{"compound": "cubic BaZrO₃", "method": "r²SCAN", "electron effective mass [electron masses]": 0.51}
{"compound": "GaAlN2", "space_group": "P3m1", "method": "LAK", "electron effective mass [electron masses]": 0.26}